Simulation summary

CCSD(T)//PBE0-D3(BJ) predicts that the gas-phase reaction GeMe4 → GeMe3 + Me has a bond dissociation enthalpy (BDE) at 298 K of 340.0 kJ mol⁻¹. DFT-r2SCAN gives F on O's site in amorphous InGaZnO4 (charge -1, as a fluoride ion, with two electrons trapped near it, with F bonded to Ga at 1.96 Å, Ga at 2.05 Å) (remark: a learned potential made the glass; the ion has left its site, so it's more like an interstitial near a neutral vacancy) a highest harmonic LVM wavenumber of the defect in a rigid host of 394 cm-1 and a net charge on that F (Bader partitioning) of -0.80 e. r2SCAN ΔSCF on r2SCAN+rVV10 geometries gives an Al atom (bonded to 3 Cl, and to Cl of the surface) of intact adsorbed AlCl3 on Cl-terminated Si(100)-(2×1) (one Cl per dimer atom) (adsorbed at a surface density of 0.85 × 10¹⁴ per cm²) (remark: not checked against measurements) a ΔBE(Al 2p3/2) vs. gas-phase AlCl$_{3}$ (reference Al bonded to 3 Cl) of -2.24 eV, an initial-state contribution to the Al 2p3/2 core-level shift relative to Al bonded to 3 Cl in gas-phase AlCl$_{3}$ of -0.82 eV and a final-state relaxation contribution to the Al 2p3/2 chemical shift from aluminum bonded to 3 chlorine atoms in the free AlCl$_{3}$ molecule of -1.42 eV. r2SCAN with HSE06 band edges predicts that a substitutional Na impurity at the Sn site in rutile SnO$_{2}$ (remark: a further charge may be stable) has a max. stable charge state q of 0.00 e and a q$_{min}$ (lowest stable charge state) of -3 e.